Computed values

formula	symmetry	case	theory	unrelaxed defect formation energy [eV]	change in total magnetic moment [μ_B]
Ag6SiO4(SeO4)	I41/amd	neutral Ag vacancy, site 8e at 0 0.25 0.11, Ag-rich	r2SCAN meta-GGA	0.91	0.0